Calculated properties

Compound, Symmetry, Theory, Result
C12H10Cl2HgN2, P-1, r2SCAN+rVV10 shifted to the HSE06 gap, calculated absorption threshold measured from the band-gap energy 0.04 eV; optical absorption edge at 10 μm⁻¹ (direct transitions only) 3.14 eV; α_direct at λ = 589 nm 0.00 per μm; maximum theoretical PV efficiency for a 0.5-micrometer-thick absorber (direct absorption only) 5.1 %
C5H12ClN, P2_1/c, r2SCAN+rVV10, absolute value of the nuclear quadrupole coupling constant of chlorine 8.26 MHz; highest NQR transition frequency for Cl 4.15 MHz
SrCu2Se2O6Cl2, P2_1, r2SCAN, calculated E_g 1.36 eV
indium sesquiselenide (In2Se3), Imm2, r2SCAN+rVV10, elastic constant C11 69.0 GPa; elastic constant C12 8.1 GPa; elastic constant C13 20.5 GPa; elastic constant C22 54.9 GPa; elastic constant C23 22.9 GPa; elastic constant C33 36.8 GPa
NiFeScSi2, I-4m2, r2SCAN, real permittivity ε′ at 633 nm -0.61; ε_2 at 633 nm 14
β-K2SO4-type caesium tetrachlorozincate, -, r2SCAN+rVV10, mean net atomic charge of Cs from Bader analysis 0.88 e; mean net atomic charge of Zn from Bader analysis 1.14 e; mean net atomic charge of Cl from Bader analysis -0.72 e
Au2Zn, I4/mmm, r2SCAN, bulk modulus 140 GPa
AlYSe3, Cm, r2SCAN+rVV10, m_h* (∥ b) 0.50 m₀; hole effective mass at 14° from the a axis 3.0 m₀; hole effective mass at 14° from the normal to the ab plane 6.9 m₀
CoUGe, P6_3/mmc, r2SCAN, average volume per atom 18.0 Å3/atom
rock-salt RbH, Fm-3m, r2SCAN+rVV10, conduction-band density-of-states effective mass 1.3 m₀; effective conduction band density of states (300 K) 3.6e+19 cm^-3; gap to the next-higher conduction band 3.29 eV; hole effective mass m_h* 1.0 m₀; hole DOS mass m_dh 3.1 m₀; effective density of states in the valence band at room temperature 1.4e+20 cm^-3
LaTl2CsI6, R3, r2SCAN+rVV10, mean Cs Bader volume 41.1 Å3; mean Tl Bader volume 34.1 Å3; mean La Bader volume 23.5 Å3; mean I Bader volume 55.6 Å3
ZnMgCs2As2, Ibam, r2SCAN+SOC, r2SCAN band gap with spin-orbit coupling 0.86 eV